DFT results

Task: estimate the r2SCAN meta-GGA result for cobalt impurity atoms dissolved in titanium silicide TiSi [Pnma] (chemical potentials bounded by the elemental phases or spontaneous vacancy formation, competing compounds not considered) (remark: this method missed its lab check).
Answer: Q (V_Ti mechanism, equilibrium, Ti-rich, from the most stable site) 9.20 eV, equilibrium Ea for Si-vacancy-assisted diffusion from the ground-state site, Ti-rich 3.84 eV, equilibrium Ea for Ti-vacancy-assisted diffusion from the ground-state site, Si-rich 4.65 eV and Q (V_Si mechanism, equilibrium, Si-rich, from the most stable site) 5.72 eV

Task: estimate the r2SCAN meta-GGA result for niobium impurity atoms dissolved in titanium silicide TiSi2 [Cmcm] (chemical potentials bounded by the elemental phases or spontaneous vacancy formation, competing compounds not considered) (remark: this method missed its lab check; this route is in doubt).
Answer: Q (V_Ti mechanism, equilibrium, Ti-rich, from the most stable site) 8.06 eV and equilibrium Ea for Ti-vacancy-assisted diffusion from the ground-state site, Si-rich 6.65 eV